We ran OFR2 on Sn₄P₅N₃ (space group R3) and found that its E_form is 0.1 eV atom⁻¹.
We ran r2SCAN on BaPb2Te2Se (space group Immm) and found that its elastic Debye temperature θ_D is 160.6 K.
We ran PBEsol on Ni₂PtCoSi₄ (space group I4mm) and found that its E_form is -0.4 eV atom⁻¹.
When SnPt₂Ca₅ (space group I4/mcm) is calculated with HSE06, the density of states within about 0.4 eV of the Fermi energy is 0.426 states/eV per atom.
We ran r2SCAN on Au₃Ag₂MgBa (space group C2) and found that its density is 10.74 g/cm3, its mean nearest-neighbor separation is 2.869 Å, its a is 5.532 Å, its unit-cell edge length b is 10.39 Å, its unit cell dimension c is 5.847 Å and its β (conventional cell) is 117.0 °.
We ran PET-MAD-S 1.6 (machine-learned potential) on LaAu4In2 (space group I4/mmm) and found that its mean atomic volume is 21 Å^3/atom.
When FePtNi2 (space group P4/mmm) is calculated with PET-OMat-S (machine-learned potential) (remark: without LO-TO splitting), the ω_max(Γ) is 238 cm-1.
We ran HSE12s on CdNiMg₂ (space group Fm3̄m) and found that its C44 is 47.87 GPa and its Poisson's ratio from the Hill-averaged bulk and shear moduli is 0.337.